At the r2SCAN+D3(BJ) level, Ti2Zr2S7Se [P3m1] (on the lattice of Hf2Zr2S7Se) shows a mean nearest-neighbour distance of 2.530 angstrom and an average distance from the Ti site to its 6 nearest neighbors of 2.482 angstrom. At the GGA-PBEsol level, trigonal Ca2MnS3 [P-3m1] (remark: not the ground state) shows an E_f of -1.61 eV atom⁻¹. According to GGA-PBEsol, orthorhombic K2PdS2 [Cmc2_1] (remark: without LO-TO splitting) has a highest-frequency Γ mode without LO–TO splitting of 327 cm^-1. According to SevenNet-0 (machine-learned potential), tetragonal Hf4NiP [P4/mcc] has a mean atomic volume of 18.0 Å³/atom. At the SevenNet-l3i5 (machine-learned potential) level, orthorhombic Pb3S4SrTe4Zr2 [Amm2] shows a mean atomic volume of 29.8 Å³/atom. According to r²SCAN, NaAgZnSnS4 [I-4] (+2% biaxial strain in the (100) plane) has a strain energy Es of 2.546 meV per atom and a direction-averaged in-plane stress σip (positive for tension) of 0.838 GPa. At the PET-OMat-S (machine-learned potential) level, monoclinic Au6MnTa [C2/m] shows a lowest zone-center optical phonon frequency (negative if imaginary) of 49.68 cm^-1. According to PET-OMAD-S (machine-learned potential), La4PtSe3 [Cmmm] has an isotropic shear modulus μ (Hill approximation) of 11.22 GPa, a Hill Young's modulus EH of 31.96 GPa, a VRH Poisson's ratio of 0.424, a longitudinal acoustic velocity (polycrystalline average) of 3.372 km/s, an isotropic aggregate VS of 1.225 km/s and a Debye characteristic temperature from elastic data of 137.4 K. According to r²SCAN, L10 MnRh [P4/mmm] (on the lattice of VRh) has a net magnetic moment μ of 2.01 μ_B/atom. At the r²SCAN level, rhombohedral O6SnSrTi2 [R3] (pressure: 4 GPa) shows a unit-cell edge length a of 5.185 angstrom, a unit cell dimension c of 17.57 angstrom, a D_calc of 4.849 g cm⁻³, a mean nearest-neighbour distance of 1.994 angstrom and an average distance from the Ti site to its 6 nearest neighbors of 1.966 angstrom. At the GGA-PBEsol level, rhombohedral AuBr6Cu [R-3] ((0001) biaxial strain, ε = -1%) shows a strain energy Es of 0.318 meV per atom and a direction-averaged in-plane stress σip (positive for tension) of -0.169 GPa. According to DSH, monoclinic FeNb2S6 [Cm] ([010] axis strained by +1.6%, remaining dimensions unchanged) has a calculated band gap of 1.76 eV. According to HSE06, tetragonal Ag4CdSc5 [P4/mmm] has a bulk modulus of 80 GPa. According to r2SCAN+rVV10+SOC, C10H22MnN4O16P4 [P-1] (at 5 GPa) (remark: doubtful) has an effective mass of electrons of 6.69 mₑ. According to r²SCAN, rhombohedral Al5B2P7 [R3m] (pressure: 2 GPa) has a mh* (harmonic average over directions) of 0.387 mₑ. At the GGA-PBEsol level, LaAlB2O6 [R-3] shows a mh* (harmonic average over directions) of 2.555 mₑ. According to r²SCAN, GeO2 [I4/m] has an effective mass of electrons of 0.34 mₑ. At the r²SCAN level, trigonal BaFeO6Se [P312] (same cell size and shape as BaFeTeO6) shows a bulk modulus of 81 GPa. According to r²SCAN, orthorhombic Co3FeMnNi3 [Cccm] ((001) biaxial strain, ε = -1%) has a unit-cell edge length a of 6.822 angstrom, a b-axis lattice constant of 7.152 angstrom, a unit cell dimension c of 7.289 angstrom, a D_calc of 8.661 g cm⁻³, a mean nearest-neighbour distance of 2.456 angstrom and a min. Fe–1NN distance of 2.471 angstrom. At the GGA-PBEsol level, BaSiN2 [I-42d] shows a lowest zone-center optical phonon frequency (negative if imaginary) of 83.02 cm^-1, an average high-frequency dielectric constant of 6.184, a mean long-wavelength refractive index of 2.487 and an extraordinary minus ordinary refractive index of -0.113. At the AM05 level, rhombohedral F6RbRu [R-3m] (remark: doubtful: it includes the strain energy of another functional's geometry) shows an E_f of -2.11 eV atom⁻¹. According to GGA-PBEsol, tetragonal Cu2PdSi [P4/mmm] has an E_f of -0.26 eV atom⁻¹. At the HSE06 level, Mg6Ag2Ga [P-3m1] (remark: doubtful: it includes the strain energy of another functional's geometry) shows an E_f of -0.11 eV atom⁻¹. At the TASK level, cubic ordered Mg0.25Zn0.75Se [P-43m] shows a mh* (harmonic average over directions) of 0.413 mₑ. At the rVV10 level, trigonal Pt2SSe5V [P3m1] ((0001)-layered antiferromagnetic order) shows a mean atomic volume of 21.3 Å³/atom. According to GGA-PBEsol, orthorhombic GaMn5 [Cmmm] has an electronic density of states near the Fermi level (within about 0.2 eV) of 0.990 states/eV per atom, a spin polarisation in the vicinity of the Fermi level of 38.67 % and a largest local magnetic moment (spin contribution) of 2.636 μB. According to GGA-PBEsol, MgGeS3 [C2/c] has a mh* (harmonic average over directions) of 1.187 mₑ. According to GGA-PBEsol, tetragonal AuHf8Ru3 [P4/mmm] has a mean atomic volume of 18.5 Å³/atom. At the r²SCAN level, Sr2ZrNbO6 [C2/m] shows a mean atomic volume of 13.5 Å³/atom. According to r²SCAN, monoclinic Co2FePt4Ru2 [Cm] has an average distance from the Ru site to its 12 nearest neighbors of 2.699 angstrom. According to HSE06, BaAg2InSe4 [I-42m] has a lowest zone-center optical phonon frequency (negative if imaginary) of 37.36 cm^-1. At the B3PW91 level, tetragonal MoO6Sc2 [I-42m] shows a calculated lowest direct bandgap of 5.071 eV.